DFT results

Crystal  Symmetry  System  Theory  Remark  γ_surf [J/m²]
CdZn2S2Te  P3m1  (11-20) surface, 4.1 Å film  SevenNet-l3i5 (machine-learned potential)  -  0.19
AlIr₃V₂  P4/mmm, no. 123  (110)-oriented surface, 5.9 Å film  DFT (PBEsol)  -  3.02
CuNi₄Se₈  F4̄3m, no. 216  (001)-oriented surface, 14.8 Å film  vdW-DF3-opt2  doubtful: it includes the strain energy of another functional's geometry  0.46
Pd5Au  Cmmm  (100) surface, 7.8 Å film  EAM (force field)  -  1.52
AgMg₂Ca₃  P4/mmm, no. 123  (110)-oriented surface, 7.9 Å film  HSE06 hybrid DFT  doubtful: it includes the strain energy of another functional's geometry  0.59
AlB₅N₆  C2, no. 5  (100)-oriented surface, 4.0 Å film  r2SCAN+rVV10  doubtful: it includes the strain energy of another functional's geometry  2.85
HfBaAs₂  P6₃/mmc, no. 194  (112̄0)-oriented surface, 10.0 Å film  DFT-LDA  doubtful: it includes the strain energy of another functional's geometry  0.99
Zn₂ZrSc  Cmcm, no. 63  (010)-oriented surface, 9.3 Å film  DFT-LDA  doubtful: it includes the strain energy of another functional's geometry  1.71
ZnBe₃O₄  I4̄2m, no. 121  (100)-oriented surface, 10.0 Å film  r2SCAN+D3(BJ)-ATM  -  3.45
Cu₄Pt  I4/m, no. 87  (001)-oriented surface, 3.7 Å film  optB88-vdW  doubtful: it includes the strain energy of another functional's geometry  1.94
Bi₂Rh  P2₁/c, no. 14  (010)-oriented surface, 6.8 Å film  r2SCAN meta-GGA  -  0.75
ZrIn3  I4/mmm  (100) surface, 8.4 Å film  HSE06 hybrid DFT  doubtful: it includes the strain energy of another functional's geometry  1.25